Compound  Symmetry  Functional  Remark  Result
Janus PtSSe  P3m1  r2SCAN+rVV10  doubtful  density of states N(E) averaged over approximately E<sub>F</sub> ± 0.2 eV 0.114 states/eV per atom
MgHfAs<sub>2</sub>  I-42d  PBEsol  -  elastic modulus C<sub>33</sub> 64.31 GPa; elastic modulus C<sub>44</sub> 13.23 GPa; largest normal-mode wavenumber at the simulation cell's Brillouin-zone center 246.9 cm⁻¹; isotropic Poisson ratio (VRH) 0.412; longitudinal sound velocity v<sub>l</sub> (polycrystalline) 3.620 km/s; transverse elastic wave velocity in the polycrystal 1.401 km/s